First-principles data

Q: What does PET-MAD-S 1.6 (machine-learned potential) give for BeMgGe2As4 (I-42m)?
A: The isotropic shear modulus μ (Hill approximation) is 34.60 GPa, the Hill-averaged Young's modulus is 87.65 GPa, the elastic stiffness constant C11 is 96.82 GPa, the elastic stiffness constant C12 is 44.28 GPa, the elastic stiffness constant C13 is 48.26 GPa and the elastic stiffness constant C33 is 88.57 GPa.

Q: What does PET-OMAD-S (machine-learned potential) give for BiInZnTe (#160)?
A: The isotropic shear modulus μ (Hill approximation) is 16.95 GPa, the Hill-averaged Young's modulus is 44.29 GPa, the elastic stiffness constant C11 is 62.32 GPa, the elastic stiffness constant C12 is 26.54 GPa, the elastic stiffness constant C13 is 22.70 GPa and the elastic stiffness constant C33 is 74.75 GPa.

Task: estimate the r2SCAN+D3(BJ) result for SnSeS (#115).
Answer: isotropic shear modulus μ (Hill approximation) 13.74 GPa, Hill-averaged Young's modulus 35.42 GPa, elastic stiffness constant C11 97.43 GPa, elastic stiffness constant C12 4.56 GPa and elastic stiffness constant C13 16.44 GPa

Q: What does MACE-MPA-0 (machine-learned potential) give for Ga4Hf5 (#193)?
A: The isotropic shear modulus μ (Hill approximation) is 58.13 GPa, the Hill-averaged Young's modulus is 148.4 GPa, the elastic stiffness constant C11 is 203.0 GPa, the elastic stiffness constant C12 is 87.74 GPa, the elastic stiffness constant C13 is 56.29 GPa and the elastic stiffness constant C33 is 194.2 GPa.

Q: What does MACE-MPA-0 (machine-learned potential) give for ZnCdCaSi2 (#119)?
A: The isotropic shear modulus μ (Hill approximation) is 21.97 GPa, the Hill-averaged Young's modulus is 58.38 GPa, the elastic stiffness constant C11 is 90.74 GPa, the elastic stiffness constant C12 is 27.73 GPa, the elastic stiffness constant C13 is 40.53 GPa and the elastic stiffness constant C33 is 121.2 GPa.

Task: estimate the PET-OMat-S (machine-learned potential) result for Ta5Ti3 (Im-3m).
Answer: isotropic shear modulus μ (Hill approximation) 21.77 GPa, Hill-averaged Young's modulus 62.25 GPa, elastic stiffness constant C11 164.3 GPa, elastic stiffness constant C12 139.6 GPa, elastic stiffness constant C44 31.77 GPa and ν (Hill average) 0.430

Q: What does MACE-MPA-0 (machine-learned potential) give for Sn2NbTa3Se12 (#1) (remark: doubtful: it relaxed to a cell whose proportions differ from the given one's by over 8%)?
A: The isotropic shear modulus μ (Hill approximation) is 6.70 GPa, the Hill-averaged Young's modulus is 16.71 GPa, the ν (Hill average) is 0.246, the longitudinal sound velocity vl (polycrystalline) is 1.809 km s⁻¹, the polycrystalline transverse sound velocity is 1.050 km s⁻¹ and the ΘD (elastic) is 114.7 K.

Q: What does MACE-MPA-0 (machine-learned potential) give for V7Ag (I4/mmm)?
A: The isotropic shear modulus μ (Hill approximation) is 41.44 GPa, the Hill-averaged Young's modulus is 113.3 GPa, the elastic stiffness constant C11 is 191.9 GPa, the elastic stiffness constant C12 is 115.5 GPa, the elastic stiffness constant C13 is 116.3 GPa and the elastic stiffness constant C33 is 198.0 GPa.